Computed values

According to GGA-PBE, a sheet of TaMoSe4 (-3% uniaxial strain in its plane, at right angles to a shortest lattice vector) has a WF of 5.38 eV.
According to LDA, a freestanding sheet of Nb1 S2 Te2 Zr1 (under an in-plane biaxial strain of +2.4%) has a WF of 5.10 eV.
According to revPBE, a sheet of NbWS2Se2 (-1.6% biaxial strain in its plane) (remark: doubtful) has a WF of 5.27 eV.
At the GGA-PBE level, a sheet of Hf3ZrSe4Te4 (-3% biaxial strain in its plane) (remark: doubtful) shows a WF of 4.85 eV.